Calculated properties

With r2SCAN, we obtain for grain-boundary F in bcc Mo (Σ5 (001) twist) (interstitial, 2.01 solute atoms per nm²) a nearest-neighbor F-Mo distance (shortest) of 2.30 Å, a Bader charge on the fluorine solute of -0.83 e and a segregation-induced normal expansion of the grain boundary, relative to the undecorated boundary of 0.10 Å.